Computed values

*CH<sub>2</sub>NH → *CH<sub>2</sub>N + *H over Cu(111) was studied in harmonic transition-state theory on RPBE//rev-vdW-DF2, where its log10 of the rate constant of the forward reaction in s⁻¹ at 200 °C equals -0.9, its log10 of the rate constant of the forward reaction in s⁻¹ at 300 °C equals 1.5, its log10 of the rate constant of the forward reaction in s⁻¹ at 400 °C equals 3.1, its log10 of the reverse rate coefficient in s⁻¹ per surface site at 300 °C, for unit coverages of the reacting species equals 4.6 and its log10 of the reaction probability per incident gas molecule at 300 °C equals -13.5.